At the DFT (r2SCAN) level, the 180° domain wall on (010) in polar orthorhombic (Pca21) HfO$_{2}$ (with the tetragonal pattern reversed and the polar layers in register, which is locally Pbca, at +2% biaxial strain across the polar axis) (remark: not checked against measurements) shows a DW energy of 27.7 mJ/m², a wall-migration energy barrier for a single step of the entire wall, with O moving across the cation plane of 268.9 mJ/m² and a change in polarization across the wall, with oxygen crossing the cation plane of 145.9 μC/cm2. According to DFT (r2SCAN), Ti on Ni's site in NiAl (space group Pm-3m) (remark: it's magnetic in only some functionals) has an Ω$_{rel}$ (supercell size: 216 sites) of 9.9 Å³, a separation between the defect atom and its nearest Al neighbour of 2.60 angstrom, a Bader net charge of the titanium atom forming the defect of 0.84 e and a μ_Ti of the defect atom (local, > 0 if aligned with the cell moment) of 0.91 μ_B. At the ωB97M-V//ωB97X-D3(BJ) level, the gas-phase dissociative ionization e⁻ + GeCl2(py) → GeCl2⁺ + pyridine + 2 e⁻ (py: pyridine) (remark: not checked against measurements) shows a minimum energy thermochemically required for the reaction at 0 K of 11.09 eV. At the ωB97M-V//r2SCAN+rVV10 level, the reaction O-H* + SiH2I2 → O-SiHI2* + H2 on methylated amorphous SiO$_{2}$ with 2.8 × 10¹⁴ Si-CH$_{3}$/cm² and 1.4 × 10¹⁴ OH/cm² (SiOCH model) (1.45 nm² cell) (remark: not checked against measurements; one patch of a glass that a learned potential made; the slab may have a lower form) shows a reaction energy from the separated reactants to the adsorbed products of -1.37 eV, an energy of the separated products relative to the separated reactants of -1.32 eV and an energy of desorption of the volatile product of 0.05 eV. According to scalar-relativistic r2SCAN, an isolated system of one neutral argon atom and one neutral tin atom (lowest electronic state found, positive if the Sn end is positive) has a dipole moment at a separation of 0.25 Å of 2.64 D, a dipole moment at a separation of 0.3 Å of 2.96 D, a dipole moment at a separation of 0.35 Å of -3.88 D, a dipole moment at a separation of 0.4 Å of -4.21 D, a dipole moment at a separation of 0.45 Å of -3.27 D and a dipole moment at a separation of 0.5 Å of -3.61 D. At the rev-vdW-DF2 level, O2 adsorbed on Ir(111) (remark: this method missed its lab check) shows an E$_{ads}$ (negative if bound) of -1.59 eV and an E$_{f}$ (vs. H$_{2}$O(g), H$_{2}$(g)) of 3.26 eV. At the DD-PBE0 on HSE06 geometries level, B substituting for Si adjacent to a missing Si atom in zinc-blende Si$_{0.5}$Ge$_{0.5}$ (space group #216) (an ordered alloy, charge 0, spin 1/2, about Cs symmetry, nucleus: Si with 4 Ge at 2.41 Å, 6.1 Å from the atom with the most spin) (remark: the isotropic part lacks core polarization) shows an isotropic hyperfine constant a(²⁹Si) of -10.4 MHz and an anisotropic ²⁹Si hyperfine constant b (A∥ = a + 2b) of -1.71 MHz. According to HSE06 on r2SCAN geometries, an O atom (bonded to 1 In, 1 Ga and 1 Zn; 3.74 Å from the defect) at an O vacancy (charge +2; the missing O was bonded to 2 In and 1 Zn; nearest metals Zn at 2.0 Å, In at 2.0 Å, In at 2.6 Å, Ga at 3.1 Å and Ga at 3.2 Å) in amorphous InGaZnO4 (cooled at 270 K/ps) (remark: such values missed their lab check; a learned potential made the glass) has a NQCC C_Q for ¹⁷O of 4.99 MHz.